Computed values

Al3As4In (P-43m), W_In defect, an ordered alloy by r2SCAN -> dNN(W–As) at q = +1 2.48 Å, Δr(W) from the lattice site, q = +1 0.01 Å